Calculated properties

Within HSE06 on r2SCAN geometries, an O atom (bonded to 2 Ga and 1 Zn; 2.73 Å from the defect) at an O vacancy holding one H (charge -1; as H on metal; the missing O was bonded to 1 In, 1 Ga and 1 Zn; nearest metals In at 1.5 Å, Ga at 1.6 Å, Ga at 2.6 Å, Ga at 3.5 Å and Ga at 3.6 Å) in InGaZnO₄ in the amorphous phase (remark: such values missed their lab check; a learned potential made the glass; the structure isn't a minimum in HSE06; metals trap two of the electrons, and in HSE06 such forms are almost never as stable as charge +1) is found to have a nuclear quadrupole coupling constant C_Q of ¹⁷O of 4.33 MHz.